First-principles data

| Crystal | Space group | Theory | Formation enthalpy [eV per atom] |
|---|---|---|---|
| Ti2Nb4C3P3 | C2/c, #15 | r2SCAN | -1.0 |